DFT results

When Pd4Pt2Si3 [Amm2] is calculated with PET-OMat-S (machine-learned potential), the formation enthalpy is -0.7 eV/atom.
When ordered Hg0.5Mg0.5Se [P3m1] is calculated with DFT (PBEsol), the formation enthalpy is -0.7 eV/atom.
In experiments on AlN (P63mc), the formation enthalpy is -75 kcal/mol (298 K). When layered hexagonal AlN (starting from the P63/mmc structure) is calculated with PET-OMat-S (machine-learned potential), the formation enthalpy is -1.4 eV/atom.
We ran r²SCAN+rVV10 on Ga2Ge2O5 [P-3m1] and found that its formation enthalpy is -1.3 eV/atom.